Computed values

With PBEsol on HSE06 geometries, we obtain for interstitial N next to interstitial N in monoclinic HfO2 in P21/c (charge +1, spin 1/2, about C1 symmetry, nucleus: Hf with 7 O at 2.04 to 2.52 Å and 2 N at 2.12 to 2.64 Å, 2.12 Å from the atom with the most spin) (remark: this charge is never the stable one; the isotropic part lacks core polarization) a Hf-177 isotropic HFCC of 35.8 MHz and an axial part (A∥ − A_iso)/2 of the ¹⁷⁷Hf hyperfine tensor of 3.01 MHz. Calculations on Br on S's site in 2H-WS2 in P63/mmc (with the pure elements as reservoirs) with HSE06 (remark: not checked against measurements) yield a midgap formation energy of 2.06 eV, a q minimizing the formation energy E_f(q) at EF = Eg/2 above the VBM of 1 e, a defect formation energy ΔHD,q (q = +1, EF = EV) of 1.26 eV and a defect formation energy ΔHD,q (q = 0, EF = EV) of 2.35 eV. Calculations on the etch step (*O)2SiF2 + Cl(g) → (*O)SiClF2 + *O• (Cl• breaking the Si-O back bond, from the Si side; once the site has reacted with 1 HF) on amorphous SiO2 with 4.1 F/nm² (at a site where one Si atom starts bonded to F at 1.56, F at 1.57, O at 1.60, O at 1.60 Å, 1.45 nm² cell) with transition-state theory on r2SCAN+rVV10 (remark: this method missed its lab check on barriers; one patch of a glass that a learned potential made; one site of one small amorphous model; semilocal DFT tends to lower or remove radicals' barriers; the surface is metastable, as it has a lower form; without the halogen atom's spin-orbit coupling) yield a common logarithm of the reaction frequency per free site in s⁻¹ at 25 °C, gas supplied at 1 Torr of -11.6, a common logarithm of the reaction frequency per free site in s⁻¹ at 250 °C, gas supplied at 1 Torr of -5.1 and a common logarithm of the reaction frequency per free site in s⁻¹ at 600 °C, gas supplied at 1 Torr of -1.5. With rev-vdW-DF2, we obtain for the elementary step CoH(PF3)* + * → Co(PF3)* + H* on Co(0001) (remark: this method missed its lab check; a ligand is bound by another atom than usual) an activation energy (Ea) relative to the adsorbed reactant state of 0.08 eV. Calculations on dichlorobis(cyclopentadienyl)hafnium adsorbed on a full inhibitor layer of acetic acid (bound by AcOH → C2H3O2* + ½ H2; 6.7 per nm²), less one molecule per cell, on clean copper (111) surface (1.48 nm² cell, gas at 10 Pa) with transition-state theory on optB88-vdW//r2SCAN+rVV10 (remark: not checked against measurements; the inhibitors move aside, over an unknown barrier; with estimated vibrations) yield a log10 of the fractional coverage of physisorbed or chemisorbed intact molecules in equilibrium with the gas at 250 °C, not counting reactions of -7.2. Calculations on the reaction MoO(NH)Cl2* → Mo(NH)Cl2* + O* on Mo/N-terminated β-Mo2N(001) with harmonic transition-state theory on RPBE//rev-vdW-DF2 (remark: the program warned about an electronic state) yield a log10 k_fwd (s⁻¹) at 200 °C of -3.2, a log10 k_fwd (s⁻¹) at 300 °C of -0.2, a log10 k_fwd (s⁻¹) at 400 °C of 1.9 and a common logarithm of the rate constant of the back reaction in s⁻¹ per site, at 300 °C and unit coverages of 8.0. With RPBE, we obtain for a single Ru adatom on Ru(0001) under 1.5% of biaxial tension (remark: not checked against measurements) a hopping barrier along the easiest diffusion direction of 0.578 eV. Calculations on the V_Si–O complex in titanium disilicide in Fddd (O next to 1 Si and 2 Ti, including the vacancy's formation, O taken from O2 gas, removed Si referred to the pure element) with RPBE on rescaled r2SCAN geometries (remark: not checked against measurements) yield a dissolution energy neglecting zero-point vibrations of -0.09 eV and a solution energy E_sol with r²SCAN ZPE of -0.06 eV.